Pb2SeTe in R-3m, (11-20) surface, 9.0 Å film
functional: DFT-PBE
E_surf: 0.24 J/m²